Calculated properties

AgZn2AlSe4 (I-42m) by derived from AMSET without the carriers' screening of phonons (r²SCAN's bands fitted to HSE06's, with spin-orbit coupling), and from the phonons' Boltzmann equation (r²SCAN+rVV10) → maximum n-type thermoelectric figure of merit at 600 K (κL scaled from 300 K) 0.181
HgCdTe2 (P-4m2) by derived from AMSET without the carriers' screening of phonons (r²SCAN's bands fitted to HSE06's, with spin-orbit coupling), and from the phonons' Boltzmann equation (r²SCAN+rVV10) → maximum n-type thermoelectric figure of merit at 600 K (κL scaled from 300 K) 0.44
Ca2ZnP2 (Cmc21) by derived from AMSET without the carriers' screening of phonons (r²SCAN's bands fitted to HSE06's, with spin-orbit coupling), and from the phonons' Boltzmann equation (r²SCAN+rVV10) → maximum n-type thermoelectric figure of merit at 600 K (κL scaled from 300 K) 0.216
CuBeGaSe3 (I-42d), temperature: 300 by derived from AMSET without the carriers' screening of phonons (r²SCAN's bands fitted to HSE06's, with spin-orbit coupling), and from the phonons' Boltzmann equation (r²SCAN+rVV10) → maximum n-type thermoelectric figure of merit at 600 K (κL scaled from 300 K) 0.067
aragonite CaCO3 (Pnma) by derived from AMSET without the carriers' screening of phonons (r²SCAN's bands fitted to HSE06's, with spin-orbit coupling), and from the phonons' Boltzmann equation (r²SCAN) → maximum n-type thermoelectric figure of merit at 600 K (κL scaled from 300 K) 0.046
AgCd2AlS4 (I-42m) by derived from AMSET without the carriers' screening of phonons (r²SCAN's bands fitted to HSE06's, with spin-orbit coupling), and from the phonons' Boltzmann equation (r²SCAN) → maximum n-type thermoelectric figure of merit at 600 K (κL scaled from 300 K) 0.193
Bi2SeS2 (R-3m) by derived from AMSET without the carriers' screening of phonons (r²SCAN's bands fitted to HSE06's, with spin-orbit coupling), and from the phonons' Boltzmann equation (r²SCAN+rVV10) → maximum n-type thermoelectric figure of merit at 600 K (κL scaled from 300 K) 0.182
Ru2SeS3 (R-3), temperature: 600, bands: hse06, carriers: electrons, doping: 19 by derived from AMSET without the carriers' screening of phonons (r²SCAN's bands fitted to HSE06's, with spin-orbit coupling), and from the phonons' Boltzmann equation (r²SCAN+rVV10) → maximum n-type thermoelectric figure of merit at 600 K (κL scaled from 300 K) 0.12
BaCuScS3 (Cmcm) by derived from AMSET without the carriers' screening of phonons (r²SCAN's bands fitted to HSE06's, with spin-orbit coupling), and from the phonons' Boltzmann equation (r²SCAN) → maximum n-type thermoelectric figure of merit at 600 K (κL scaled from 300 K) 0.13
Bi3InSe6 (R3m) by derived from AMSET without the carriers' screening of phonons (r²SCAN's bands fitted to HSE06's, with spin-orbit coupling), and from the phonons' Boltzmann equation (r²SCAN+rVV10) → maximum n-type thermoelectric figure of merit at 600 K (κL scaled from 300 K) 0.236
Ag2ZnGeS4 (Pc), temperature: 600, bands: hse06, carriers: electrons, doping: 19 by derived from AMSET without the carriers' screening of phonons (r²SCAN's bands fitted to HSE06's, with spin-orbit coupling), and from the phonons' Boltzmann equation (r²SCAN) → maximum n-type thermoelectric figure of merit at 600 K (κL scaled from 300 K) 0.53
LiAgGa2S4 (I-4) by derived from AMSET without the carriers' screening of phonons (r²SCAN's bands fitted to HSE06's, with spin-orbit coupling), and from the phonons' Boltzmann equation (r²SCAN) → maximum n-type thermoelectric figure of merit at 600 K (κL scaled from 300 K) 0.134